Simulation summary

Formula & Symmetry & Functional & Maximum squared thickness-shear coupling factor [%] & Highest e31,f under substrate clamping [C/m2] & Maximum energy harvesting figure of merit [GPa] \\
\hline
monoclinic Be2Ge2AsP3 & C2 & DFT (r2SCAN) & 0.3 & 0.18 & 0.3 \\